Calculated properties

PdNiSrSi2 (space group #119); r²SCAN; nearest neighbours (Ni–Si) 2.40 Å; nearest neighbours (Pd–Si) 2.40 Å; nearest neighbours (Sr–Si) 3.25 Å
TaInPdO6 (space group #102); r²SCAN; nearest neighbours (Ta–O) 1.97 Å; nearest neighbours (Pd–O) 1.99 Å; nearest neighbours (In–O) 2.12 Å
In6CoCa (space group #123); r²SCAN; nearest neighbours (Co–In) 2.69 Å; nearest neighbours (In–In) 2.79 Å; nearest neighbours (Ca–In) 3.43 Å
Al3Rh4Hf (space group #166); r²SCAN; nearest neighbours (Rh–Al) 2.55 Å; nearest neighbours (Hf–Rh) 2.68 Å
Ir2CrTa (space group #139); r²SCAN; nearest neighbours (Cr–Ir) 2.73 Å; nearest neighbours (Ta–Ir) 2.73 Å
C12H14CoN4O5Se2 (space group #2); r2SCAN+rVV10; nearest neighbours (Co–N) 2.01 Å
PdTi4Si (space group #124); r²SCAN; nearest neighbours (Pd–Pd) 2.55 Å; nearest neighbours (Si–Si) 2.55 Å; nearest neighbours (Ti–Si) 2.62 Å
Ga2ZnMn5 (space group #139); r²SCAN; nearest neighbours (Mn–Ga) 2.66 Å; nearest neighbours (Mn–Mn) 2.67 Å; nearest neighbours (Mn–Zn) 2.67 Å
Ba6IrAg (space group P-31c); r²SCAN; nearest neighbours (Ba–Ir) 3.06 Å; nearest neighbours (Ba–Ag) 3.40 Å
Ga2Y5B8 (space group #127); r²SCAN; nearest neighbours (B–B) 1.76 Å; nearest neighbours (Ga–Ga) 2.39 Å; nearest neighbours (Y–B) 2.64 Å
ScRuAl4 (space group Pmma); r²SCAN; nearest neighbours (Ru–Al) 2.36 Å; nearest neighbours (Sc–Ru) 2.72 Å
Sn3Pt4Sr2Ge (space group #115); r²SCAN; nearest neighbours (Pt–Ge) 2.63 Å; nearest neighbours (Pt–Sn) 2.63 Å; nearest neighbours (Sr–Sn) 3.48 Å
PuPa3O8 (space group #221); r2SCAN+U; nearest neighbours (Pa–O) 2.35 Å; nearest neighbours (Pu–O) 2.42 Å
ScNbO4 (space group I41/a); r²SCAN; nearest neighbours (Nb–O) 1.88 Å; nearest neighbours (Sc–O) 2.16 Å
MgBi2O4 (space group #135); r²SCAN; nearest neighbours (Bi–O) 2.05 Å; nearest neighbours (Mg–O) 2.09 Å
TlRbCl3 (space group #148); r2SCAN+rVV10; nearest neighbours (Tl–Cl) 2.60 Å; nearest neighbours (Rb–Cl) 3.29 Å